Simulation summary

Crystal & Case & Method & Remark & Peak cross-section of the O K-edge absorption (1st of 3 peaks) [Mb] & Peak cross-section of the O K-edge absorption (2nd of 3 peaks) [Mb] & Peak cross-section of the O K-edge absorption (3rd of 3 peaks) [Mb] \\
\hline
a-InGaZnO$_4$ model prepared by cooling at 270 K/ps & O atom (of a hydroxyl; neighbours In at 2.16 Å (which has 6 O), In at 2.25 Å (6 O), Zn at 2.26 Å (5 O), Zn at 2.45 Å (5 O); H at 0.969 Å; 0.97 Å from the defect) at interstitial H (charge +1; as a hydroxyl; nearest metals In at 2.5 Å, Zn at 2.5 Å, Zn at 2.7 Å, Zn at 2.7 Å and In at 2.7 Å), 1 eV broadening, energy scale calibrated to ZnO's measured peak & r2SCAN with half a core hole & not checked against measurements; a learned potential made the glass & 1.14 & 1.11 & 0.45 \\